First-principles data

When the titanium aluminum germanide Ti16Al15Ge (space group I4/mmm, #139) is calculated with r²SCAN, the a is 11.23 Å and the unit-cell parameter c is 8.108 Å.

We ran r²SCAN on NaAg5As2S8 (space group Pm, #6) and found that its CBM effective mass is 0.21 mₑ.